| Crystal | Symmetry | Theory | Remark | Result |
|---|---|---|---|---|
| TaNbN2 | P-6m2 | PET-OMAD-S (machine-learned potential) | - | shear modulus (Hill average) 193.5 GPa; Young's modulus (Hill average) 479.6 GPa; elastic constant C11 539.1 GPa; elastic constant C12 177.5 GPa; elastic constant C13 159.9 GPa; elastic constant C33 695.8 GPa |
| yttrium scandium silicide Y2Sc2Si3 | No. 187 | GGA-PBEsol | - | shear modulus (Hill average) 23.27 GPa; Young's modulus (Hill average) 62.44 GPa; elastic constant C11 108.4 GPa; elastic constant C12 67.61 GPa; elastic constant C13 43.74 GPa; elastic constant C33 80.49 GPa |
| cadmium chromium telluride CdCrTe2 | No. 160 | MACE-MPA-0 (machine-learned potential) | - | shear modulus (Hill average) 8.76 GPa; Young's modulus (Hill average) 24.12 GPa; elastic constant C11 54.75 GPa; elastic constant C12 31.07 GPa; elastic constant C13 21.82 GPa; elastic constant C33 41.13 GPa |
| HfZrTa2Nb2V2C8 | R3m | SevenNet-0 (machine-learned potential) | - | shear modulus (Hill average) 108.6 GPa; Young's modulus (Hill average) 288.6 GPa; elastic constant C11 417.2 GPa; elastic constant C12 202.0 GPa; elastic constant C13 222.6 GPa; elastic constant C33 396.4 GPa |
| intermetallic HfTi3AuZn | No. 8 | PET-OMat-S (machine-learned potential) | - | shear modulus (Hill average) 47.75 GPa; Young's modulus (Hill average) 126.0 GPa; highest zone-centre vibration of the computed cell 271.3 cm⁻¹; energy of mixing from Hf4AuZn and Ti4AuZn in the C2/m structure 18.13 meV/atom |
| SnGeSi2O8 | No. 47 | SevenNet-0 (machine-learned potential) | - | shear modulus (Hill average) 125.0 GPa; Young's modulus (Hill average) 318.6 GPa; highest zone-centre vibration of the computed cell 904.1 cm⁻¹; Poisson's ratio (Hill average) 0.275; longitudinal speed of sound in a polycrystal 8.640 km/s; transverse speed of sound in a polycrystal 4.816 km/s |
| Al4GeO8 | No. 12 | rigid-ion Morse (force field) | - | shear modulus (Hill average) 97.63 GPa; Young's modulus (Hill average) 252.1 GPa; Poisson's ratio (Hill average) 0.291; longitudinal speed of sound in a polycrystal 8.967 km/s; transverse speed of sound in a polycrystal 4.869 km/s; elastic Debye temperature 761.8 K |
| ordered Sb2Se1.5Te1.5 | No. 12 | GGA-PBE | - | shear modulus (Hill average) 11.34 GPa; Young's modulus (Hill average) 27.49 GPa; Poisson's ratio (Hill average) 0.212; longitudinal speed of sound in a polycrystal 2.327 km/s; transverse speed of sound in a polycrystal 1.406 km/s; elastic Debye temperature 145.7 K |
| In7P2As5 | R3m | GFN1-xTB (tight binding) | - | shear modulus (Hill average) 15.61 GPa; Young's modulus (Hill average) 42.89 GPa; elastic constant C11 81.04 GPa; elastic constant C12 46.59 GPa; elastic constant C13 41.58 GPa; elastic constant C33 87.45 GPa |
| Ti3Ge2Si4 | No. 21 | SevenNet-l3i5 (machine-learned potential) | - | shear modulus (Hill average) 62.10 GPa; Young's modulus (Hill average) 162.2 GPa; highest zone-centre vibration of the computed cell 375.7 cm⁻¹ |
| ScTi3N4 | R-3m | PET-OMat-S (machine-learned potential) | - | shear modulus (Hill average) 164.3 GPa; Young's modulus (Hill average) 404.7 GPa; elastic constant C11 462.6 GPa; elastic constant C12 139.1 GPa; elastic constant C13 150.4 GPa; elastic constant C33 458.7 GPa |
| ruthenium cobalt zinc germanide RuCoZnGe | No. 216 | MACE-MPA-0 (machine-learned potential) | - | shear modulus (Hill average) 66.08 GPa; Young's modulus (Hill average) 177.7 GPa; elastic constant C11 268.8 GPa; elastic constant C12 150.9 GPa; elastic constant C44 71.32 GPa; Poisson's ratio (Hill average) 0.344 |
| barium strontium zirconium oxide Ba3SrZr4O12 | No. 6 | rigid-ion Morse (force field) | doubtful | shear modulus (Hill average) 102.9 GPa; Young's modulus (Hill average) 259.5 GPa; highest zone-centre vibration of the computed cell 942.7 cm⁻¹; energy of mixing from SrZrO3 and BaZrO3 in the Pnma structure 5.554 meV/atom; Poisson's ratio (Hill average) 0.261; longitudinal speed of sound in a polycrystal 7.293 km/s |
| Al3BP4 | P-43m | revPBE+D3 | - | shear modulus (Hill average) 60.30 GPa; Young's modulus (Hill average) 150.5 GPa; energy of mixing from BP and AlP in the F-43m structure 155.2 meV/atom; Poisson's ratio (Hill average) 0.248; Vickers hardness (empirical estimate) 9.105 GPa; longitudinal speed of sound in a polycrystal 8.532 km/s |
| YScIn2N4 | Cm | PET-OMAD-S (machine-learned potential) | - | shear modulus (Hill average) 97.75 GPa; Young's modulus (Hill average) 246.3 GPa; Poisson's ratio (Hill average) 0.260 |
| Cd2Zn6SeS5Te2 | Cmm2 | PET-OMat-S (machine-learned potential) | - | shear modulus (Hill average) 24.40 GPa; Young's modulus (Hill average) 63.71 GPa; highest zone-centre vibration of the computed cell 287.6 cm⁻¹; energy of mixing from CdZn3Se3Te and CdZn3S3Te in the Pmm2 structure 2.890 meV/atom |
| TiMoN | I41md | MACE-MPA-0 (machine-learned potential) | - | shear modulus (Hill average) 93.05 GPa; Young's modulus (Hill average) 246.6 GPa; elastic constant C11 483.8 GPa; elastic constant C12 164.3 GPa; elastic constant C13 189.4 GPa; elastic constant C33 224.1 GPa |
| Ba2Sn2Hf3ZrO12 | No. 8 | MACE-MPA-0+D3(BJ) (machine-learned potential) | - | shear modulus (Hill average) 59.83 GPa; Young's modulus (Hill average) 158.2 GPa; highest zone-centre vibration of the computed cell 769.1 cm⁻¹; energy of mixing from BaSnZr2O6 and BaSnHf2O6 in the Pmm2 structure 0.422 meV/atom; Poisson's ratio (Hill average) 0.322; longitudinal speed of sound in a polycrystal 5.508 km/s |
| WMoGeSi3 | No. 38 | PET-MAD-S 1.6 (machine-learned potential) | - | shear modulus (Hill average) 164.6 GPa; Young's modulus (Hill average) 383.1 GPa |
| sodium lithium bismuth sulfide Na2LiBi3S6 | No. 12 | GGA-PBE | - | shear modulus (Hill average) 23.01 GPa; Young's modulus (Hill average) 58.08 GPa; highest zone-centre vibration of the computed cell 249.4 cm⁻¹; Poisson's ratio (Hill average) 0.262; longitudinal speed of sound in a polycrystal 3.737 km/s; transverse speed of sound in a polycrystal 2.122 km/s |
| MgZn5O6 | C2 | rigid-ion Morse (force field) | - | shear modulus (Hill average) 36.55 GPa; Young's modulus (Hill average) 101.2 GPa |
| BiSbI6 | No. 146 | PET-OMat-S+D3(BJ) (machine-learned potential) | - | shear modulus (Hill average) 7.11 GPa; Young's modulus (Hill average) 17.62 GPa; elastic constant C11 25.51 GPa; elastic constant C12 6.25 GPa; elastic constant C13 5.38 GPa; elastic constant C33 17.83 GPa |
| MgCdAl3InS8 | No. 160 | PET-OMAD-S (machine-learned potential) | - | shear modulus (Hill average) 30.90 GPa; Young's modulus (Hill average) 82.04 GPa; highest zone-centre vibration of the computed cell 400.2 cm⁻¹; energy of mixing from MgCdIn4S8 and MgCdAl4S8 in the F-43m structure 9.472 meV/atom; Poisson's ratio (Hill average) 0.328; longitudinal speed of sound in a polycrystal 5.844 km/s |
| ordered Ge0.9Si0.1 | No. 160 | PET-OMat-S (machine-learned potential) | - | shear modulus (Hill average) 44.24 GPa; Young's modulus (Hill average) 105.7 GPa; elastic constant C11 123.3 GPa; elastic constant C12 28.98 GPa; elastic constant C13 21.04 GPa; elastic constant C33 131.2 GPa |